First-principles data

Formula & System & Method & Remark & Result \\
\hline
reaction Ru(EtCp)(dmpd)* → Ru(cyclo[C(CH2CH3)CCHCHCH])(dmpd)* + H* on Ru(10-15) precovered with 5.9 CO per nm² & 1.69 nm² cell, dmpd: 2,4-dimethylpentadienyl & harmonic transition-state theory on optB88-vdW//rev-vdW-DF2 & the same calculation in rev-vdW-DF2 missed its lab check on clean surfaces' barriers; the barrier may be too high, as the path starts above the reactants' lowest state; may be too fast, as any rise to the separated fragments isn't counted & log10 of the forward rate constant in s⁻¹ (200 °C) -3.3; log10 of the forward rate constant in s⁻¹ (300 °C) -0.3; log10 of the forward rate constant in s⁻¹ (400 °C) 1.9 \\
elementary step Si2Cl6* → 2 SiCl3* on a Mo3Si(110) slab with Si termination and 3.0 N(CH3)2/nm² precoverage & 1.35 nm² of surface per periodic cell & harmonic transition-state theory on rev-vdW-DF2 & this method missed its lab check on clean surfaces' barriers; the layer rearranges into a higher form than its reference, and a lower one may exist; no saddle was found on the path; may be too fast, as any rise to the separated fragments isn't counted & log10 of the forward rate constant in s⁻¹ (200 °C) 0.9; log10 of the forward rate constant in s⁻¹ (300 °C) 3.0; log10 of the forward rate constant in s⁻¹ (400 °C) 4.5; log10 of the reaction probability per collision from the gas (300 °C, if the layer doesn't block it) -10.4 \\
reaction Mo(PhEt)* + O* → Mo* + cyclo[C(CH2CH3)(O)CHCHCHCHCH]* on Mo(110) & PhEt: ethylbenzene & harmonic transition-state theory on optB88-vdW//rev-vdW-DF2 & the same calculation in rev-vdW-DF2 missed its lab check on barriers; an adsorbate's ring lies on the surface, and has nearly left its metal; the saddle is only one stage's, and another may be higher; the barrier may be far too high, as the path may not begin at the reactant's lowest pose; DFT didn't follow the whole path & log10 of the forward rate constant in s⁻¹ (200 °C, per site at unit coverages) -18.2; log10 of the forward rate constant in s⁻¹ (300 °C, per site at unit coverages) -12.9; log10 of the forward rate constant in s⁻¹ (400 °C, per site at unit coverages) -9.1 \\
reaction SiCl4* → SiCl3* + Cl* on Si-terminated tetragonal MoSi2(112) precovered with 3.6 (Cp) per nm² & 1.65 nm² of surface per periodic cell & harmonic transition-state theory on RPBE//rev-vdW-DF2 & the barrier may be too high, as the path starts above the reactants' lowest state; the layer rearranges into a higher form than its reference, and a lower one may exist; the search may have missed a lower arrangement of the layer; the saddle is mainly another motion than the bond's breaking; may be too fast, as any rise to the separated fragments isn't counted; the reactant is unbound in this method, so this means little & log10 of the forward rate constant in s⁻¹ (200 °C) -33.9; log10 of the forward rate constant in s⁻¹ (300 °C) -25.9; log10 of the forward rate constant in s⁻¹ (400 °C) -20.3 \\
scission of surface-bound SiFCH3 into surface-bound CH3 and SiF on Pt(111) & - & harmonic transition-state theory on optB88-vdW//rev-vdW-DF2 & the same calculation in rev-vdW-DF2 missed its lab check on barriers & log10 of the forward rate constant in s⁻¹ (200 °C) 5.2; log10 of the forward rate constant in s⁻¹ (300 °C) 6.4; log10 of the forward rate constant in s⁻¹ (400 °C) 7.3; log10 of the backward rate constant in s⁻¹ (300 °C, per site at unit coverages) 4.7 \\
the reaction cyclo[CCHCHCHCH]* → cyclo[CCCHCHCH]* + H* on Ir(100) & - & harmonic transition-state theory on rev-vdW-DF2 & this method missed its lab check on barriers & log10 of the forward rate constant in s⁻¹ (200 °C) 8.5; log10 of the forward rate constant in s⁻¹ (300 °C) 9.3; log10 of the forward rate constant in s⁻¹ (400 °C) 9.9; log10 of the backward rate constant in s⁻¹ (300 °C, per site at unit coverages) 7.5 \\
H loss from adsorbed SiH3CH3 to give SiH2CH3* and H* on the Co/Si termination of CoSi(100) in the presence of preadsorbed Si (13.7 atoms nm⁻²) & 1.17 nm² of surface per periodic cell & harmonic transition-state theory on RPBE//rev-vdW-DF2 & the reactant is unbound in this method, so this means little & log10 of the forward rate constant in s⁻¹ (200 °C) 4.2; log10 of the forward rate constant in s⁻¹ (300 °C) 5.4; log10 of the forward rate constant in s⁻¹ (400 °C) 6.3 \\
reaction Rh(cod)(Cp)* → Rh(cyclo[CCH2CH2CHCHCH2CH2CH])(Cp)* + H* on Rh(211) precovered with 7.9 NH per nm² & 1.78 nm² cell, cod: 1,5-cyclooctadiene & harmonic transition-state theory on rev-vdW-DF2 & this method missed its lab check on clean surfaces' barriers; may be too fast, as any rise to the separated fragments isn't counted & log10 of the forward rate constant in s⁻¹ (200 °C) -0.7; log10 of the forward rate constant in s⁻¹ (300 °C) 1.6; log10 of the forward rate constant in s⁻¹ (400 °C) 3.2; log10 of the reaction probability per collision from the gas (300 °C, if the layer doesn't block it) -7.9 \\